First-principles data

1. BaMnF6 in R-3: r2SCAN+U mean Bader charge (Ba) 1.80 e, mean Bader charge (Mn) 2.26 e, mean Bader charge (F) -0.68 e
2. AgAsF$_{6}$ in P$\bar{3}$1c, no. 163: r2SCAN mean Bader charge (Ag) 0.88 e, mean Bader charge (As) 3.26 e, mean Bader charge (F) -0.69 e
3. Tm(OH)$_{2}$Cl in P2$_{1}$/m, no. 11: r2SCAN+rVV10 mean Bader charge (Tm) 2.25 e, mean Bader charge (O) -1.33 e, mean Bader charge (H) 0.59 e, mean Bader charge (Cl) -0.77 e
4. Ba$_{3}$Zn$_{4}$Al$_{4}$ in I$\bar{4}$3m, no. 217: r2SCAN mean Bader charge (Ba) 1.13 e, mean Bader charge (Zn) -1.19 e, mean Bader charge (Al) 0.34 e
5. ScTi$_{2}$Al$_{2}$ in P4/mbm, no. 127: r2SCAN mean Bader charge (Sc) 1.28 e, mean Bader charge (Ti) 0.69 e, mean Bader charge (Al) -1.33 e
6. V$_{6}$PtSn in Pm$\bar{3}$, no. 200: r2SCAN mean Bader charge (V) 0.59 e, mean Bader charge (Pt) -2.25 e, mean Bader charge (Sn) -1.29 e
7. C$_{7}$H$_{8}$BrNO$_{2}$ in P2$_{1}$/c, no. 14: r2SCAN+rVV10 mean Bader charge (C) 0.27 e, mean Bader charge (H) 0.32 e, mean Bader charge (O) -1.24 e, mean Bader charge (N) -1.20 e, mean Bader charge (Br) -0.72 e
8. C$_{15}$H$_{18}$O$_{4}$S in P$\bar{1}$, no. 2: r2SCAN+rVV10 mean Bader charge (C) 0.10 e, mean Bader charge (H) 0.05 e, mean Bader charge (O) -1.25 e, mean Bader charge (S) 2.59 e
9. La$_{5}$YN$_{5}$ in C2/m, no. 12: r2SCAN mean Bader charge (La) 1.47 e, mean Bader charge (Y) 1.93 e, mean Bader charge (N) -1.86 e
10. K$_{2}$PbNi(NO$_{2}$)$_{6}$ in Fm$\bar{3}$, no. 202: r2SCAN+U mean Bader charge (K) 0.92 e, mean Bader charge (Pb) 1.45 e, mean Bader charge (Ni) 1.21 e, mean Bader charge (N) 0.46 e, mean Bader charge (O) -0.60 e
11. BaRhOF4 in Pbcm: r2SCAN mean Bader charge (Ba) 1.76 e, mean Bader charge (Rh) 1.83 e, mean Bader charge (O) -0.82 e, mean Bader charge (F) -0.69 e
12. Ca2In3Sn4 in C2/m: r2SCAN mean Bader charge (Ca) 1.33 e, mean Bader charge (In) -0.14 e, mean Bader charge (Sn) -0.56 e